crystal, space group, system, theory, result
NaNi3Sr2, P63/mmc, -, r²SCAN, bulk modulus 27 GPa
Ga5Os3Sc4, Amm2, -, r²SCAN, density 9.21 g/cm³; cohesive energy 5.15 eV/atom; states at Fermi level 0.669 per eV per atom
TlCo2SbO6, C2/m, -, r²SCAN+rVV10, shear modulus 34 GPa; Young's modulus 89 GPa
Li2MnO4Si, P21, -, r²SCAN+U, largest atomic moment 4.03 μB; magnetisation 0.00 T; lead of parallel spins over the best other order -26 meV per magnetic atom
Mg5Co2O8, Immm, -, r²SCAN+U, density 4.18 g/cm³; energy above competing phases 49 meV/atom
AuLa2O4Rb3, R-3m, -, r²SCAN, net moment 0.00 μB per atom
Br2Sr2Te, P-3m1, -, r²SCAN+rVV10, net moment 0.00 μB per atom
VCr, Cmmm, no spin, r²SCAN, energy of formation 0.08 eV per atom
CsLu2BiO6, C2/m, -, r²SCAN, calculated band gap 2.11 eV
K2N4TaV, C2221, no spin, r²SCAN+rVV10, volume 17.1 Å³ per atom
Cs3F5Fe, P4/mmm, -, r²SCAN+U, volume 21.2 Å³ per atom
kyawthuite (BiO4Sb), -, -, r²SCANh, net moment 0.00 μB per atom